Calculated properties

Q: What does r2SCAN+rVV10 with HSE06 band edges give for a rhombohedral BaGeF6(11-20)/rhombohedral BaSnF6(11-20) junction?
A: The valence band offset E_v(BaGeF6) − E_v(BaSnF6) is 0.616 eV and the conduction band offset E_c(BaGeF6) − E_c(BaSnF6) is 1.42 eV.

Task: estimate the r2SCAN+rVV10 with HSE06 band edges result for a cubic KCl(100)/orthorhombic AgCu2PS4(010) junction.
Answer: valence band offset E_v(KCl) − E_v(AgCu2PS4) -1.92 eV and conduction band offset E_c(KCl) − E_c(AgCu2PS4) 2.18 eV

Task: estimate the r2SCAN+rVV10 with HSE06 band edges result for Fm-3m LiF(100) on Immm RbO(011).
Answer: valence band offset E_v(LiF) − E_v(RbO) -6.57 eV and conduction band offset E_c(LiF) − E_c(RbO) 1.78 eV

Q: What does r2SCAN+rVV10 with HSE06 band edges give for a rhombohedral KErS2(0001)/rhombohedral TlErS2(0001) junction (remark: 4f levels left out)?
A: The valence band offset E_v(KErS2) − E_v(TlErS2) is -1.09 eV and the conduction band offset E_c(KErS2) − E_c(TlErS2) is 0.298 eV.

Q: What does r2SCAN+rVV10 with HSE06 band edges give for a B3 BeTe(110)/orthorhombic Bi2TeO5(100) junction?
A: The valence band offset E_v(BeTe) − E_v(Bi2TeO5) is 2.38 eV and the conduction band offset E_c(BeTe) − E_c(Bi2TeO5) is 1.67 eV.

Q: What does r2SCAN+rVV10 with HSE06 band edges give for a cubic SrSe(100)/tetragonal PbTiO3(100) junction?
A: The valence band offset E_v(SrSe) − E_v(PbTiO3) is 1.17 eV and the conduction band offset E_c(SrSe) − E_c(PbTiO3) is 1.25 eV.

Task: estimate the r2SCAN+rVV10 with HSE06 band edges result for a zinc-blende BN(110)/monoclinic Nb2O5(100) junction.
Answer: valence band offset E_v(BN) − E_v(Nb2O5) 1.84 eV and conduction band offset E_c(BN) − E_c(Nb2O5) 3.53 eV

Q: What does r2SCAN+rVV10 with HSE06 band edges give for a cubic RuSi(110)/tetragonal SnO2(100) junction?
A: The valence band offset E_v(RuSi) − E_v(SnO2) is 3.02 eV and the conduction band offset E_c(RuSi) − E_c(SnO2) is 0.864 eV.